Calculated properties

We ran r2SCAN+U+rVV10 on ClCoF₂ in P1̄ and found that its CBM effective mass is 1.10 mₑ.

When PbAlAtO6 in P312 is calculated with DFT (r2SCAN), the CBM effective mass is 0.47 mₑ.

When C₄H₇BrINS₂ in Cc is calculated with r2SCAN+rVV10, the CBM effective mass is 8.10 mₑ.

We ran DFT (r2SCAN) on LiPdO2 in P-1 and found that its CBM effective mass is 2.50 mₑ.

When K₃PuO₄(OH)₂·2H₂O in P2₁/c is calculated with DFT (r2SCAN), the CBM effective mass is 41.00 mₑ.

We ran r2SCAN+rVV10 on CaZn2Sb2 in P-3m1 and found that its CBM effective mass is 0.14 mₑ.

We ran DFT (r2SCAN) on C₂FrO₆Y in C2/c and found that its CBM effective mass is 1.10 mₑ.

We ran DFT (r2SCAN) on Bi₂CuO₄ (bismuth cuprate) in I4cm and found that its CBM effective mass is 3.70 mₑ.

When K₂O₆PbU in Fm3̄m is calculated with DFT (r2SCAN), the CBM effective mass is 46.00 mₑ.

We ran r2SCAN+rVV10 on MnSe₃Zr in P2₁/m and found that its CBM effective mass is 0.59 mₑ.

We ran DFT (r2SCAN) on Na4NpS5 in I4/m and found that its CBM effective mass is 3.40 mₑ.

We ran r2SCAN+U on Mn12O7F17 in P1 and found that its CBM effective mass is 11.00 mₑ.